Computed values

GGA-PBEsol gives Nb₂CAs MAX phase [P6₃/mmc] a cell volume per atom of 14.0 A^3/atom.
PBE+D3(BJ) gives trigonal Mo2 Pt1 S8 Ti1 [P3m1] a cell volume per atom of 17.7 A^3/atom.
SevenNet-l3i5 (machine-learned potential) gives rhombohedral Mg5 Se6 Zn1 [R3] a second-order elastic constant C44 of 15.75 GPa.
PET-OMat-S (machine-learned potential) gives Sn5Ge7 [P3] (+1.2% shear strain between [0001] and [11-20]) an energy relative to the unstrained structure of 0.299 meV per atom and a shear stress σs of 0.295 GPa.
PBE+D4 predicts that hexagonal B1 Ga1 N1 P1 [P6̄m2] (+1.2% equibiaxial strain in (0001)) has an energy relative to the unstrained structure of 7.564 meV per atom and a mean in-plane normal stress in the tension-positive convention of 6.667 GPa.
GW (G0W0@PBEsol) gives monoclinic ordered Ge₀.₅Si₀.₅SSe [C2] (-0.5% uniaxial deformation along [001]) a calculated minimum vertical band gap of 2.887 eV.
GGA-PBEsol predicts that monoclinic ordered Mg₀.₂₅Zn₀.₇₅O [Cc] (-1% equibiaxial strain in (001)) has an electron effective mass m* of 0.21 m0.
GGA-PBEsol gives lautite (CuAsS) [Pnma] (+1.5% equibiaxial strain in (001)) an electronic density of states near the Fermi level (within about 0.4 eV) of 0.117 states/eV per atom, an energy relative to the unstrained structure of 2.287 meV per atom and a mean in-plane normal stress in the tension-positive convention of 1.373 GPa.